First-principles data

| Formula | System | Functional | Remark | C_Q(¹⁷O) [MHz] |
|---|---|---|---|---|
| a-InGaZnO4 obtained at a quenching rate of 3 K ps⁻¹ | O atom (bonded to 1 Ga and 3 Zn; 2.75 Å from the defect) at interstitial H (charge -1; as H on metal; nearest metals Zn at 1.8 Å, In at 2.0 Å, Zn at 2.1 Å, Ga at 3.1 Å and Ga at 3.4 Å) | HSE06 on r2SCAN geometries | such values missed their lab check; a learned potential made the glass; usually not the lowest form at this charge; includes a lasting rearrangement of the glass | 2.80 |